Calculated properties

When the reaction O-V(NMe2)3* → O-VH(NMe2)2* + MeN=CH2 (β-hydride elimination; following O-H* + V(NMe2)4 → O-V(NMe2)3* + HNMe2; the grafted V is bonded to one O of the surface) on α-cristobalite SiO<sub>2</sub>(101) terminated by 4.9 non-geminal single silanol groups per nm² (in-plane supercell area 1.63 nm²) is calculated with ωB97M-V//r2SCAN+rVV10 (remark: not checked against measurements; the reference surface isn't in its lowest form), the forward barrier from the beginning of the reaction path is 2.13 eV, the E<sub>b</sub>,rev referenced to the adsorbed products is 0.74 eV and the overall energy barrier including desorption (largest rise from any state to a later one) is 2.25 eV.